Simulation summary

Calculations on a surface Cu atom (bonded to H and 9 Cu, and to Si of the adsorbate; 0.1 Å above the adsorbate-free surface's top heavy atom; one of 2 alike) beside intact adsorbed SiH2Me2 on bare Cu(111) (coverage 1.14 per nm²) with r2SCAN+rVV10 yield a d_Cu-H of 1.60 angstrom, a smallest bond length d(Cu–Cu) of 2.51 angstrom, a longest Cu–Cu bond length of 2.57 angstrom and a surface–adsorbate Cu–Si bond length of 2.39 angstrom.